{"formula": "Bi1 S4 Sc6", "sg": "P6₃/mmc, No. 194", "xc": "r2SCAN+rVV10", "remark": "the magnetic order is undecided", "magnetic moment [μB/atom]": 0.1}